At the transition-state theory on ωB97M-V//r2SCAN+rVV10 level, the reaction O-H* + BuCCH → O-(BuCCH·H)* (BuCCH = 1-hexyne) on methylated amorphous SiO2 with 2.8 × 10¹⁴ Si-CH3/cm² and 1.4 × 10¹⁴ OH/cm² (SiOCH model) (1.45 nm² cell, gas at 10 Pa) (remark: r2SCAN+rVV10 missed its lab check on sticking probabilities; one patch of a glass that a learned potential made; the slab may have a lower form) shows an Arrhenius Ea of the reaction from the adsorbed state at 250 °C of 2.16 eV, a log10 of the surface reaction rate constant relative to the adsorbed state, k in s⁻¹, T = 250 °C of -8.8, a log10(k_−1/s⁻¹) for the reverse step at 250 °C of -15.7 and a log10 of the reaction probability at 250 °C of -19.1.